Simulation summary

According to DFT-r2SCAN, the neutral copper vacancy (V_Cu) in Cu₂K₂Se₄Th in C2/m (Cu-rich) has a ΔEf of 0.45 eV.

At the r2SCAN+rVV10 level, the neutral boron vacancy (V_B) in BF₈Sb in Cmcm (B-rich) shows a ΔEf of 12.37 eV.

At the DFT-r2SCAN level, the neutral magnesium vacancy (V_Mg) in stannite-type Cu₂MgS₄Sn (Mg-rich) shows a ΔEf of 3.70 eV.

At the DFT-r2SCAN level, the neutral palladium vacancy (V_Pd) in GaPd₂ in Pnma (Pd-rich) shows a ΔEf of 1.32 eV.

At the DFT-r2SCAN level, the neutral oxygen vacancy (V_O) in InNi₂O₆Pb in R3 (O-rich) shows a ΔEf of 1.96 eV.

At the r2SCAN+rVV10 level, the neutral silver vacancy (V_Ag) in Ag₂CdSnTe₄ in I4̄2m (Ag-rich) shows a ΔEf of 0.27 eV.

According to DFT-r2SCAN, a neutral Te vacancy in Cu2CdGeTe2Se2 in C2 (Te-rich) has a ΔEf of 1.73 eV.

According to r2SCAN+rVV10, a neutral In vacancy in InSiTe3 in P-31m (In-rich) has a ΔEf of 3.08 eV.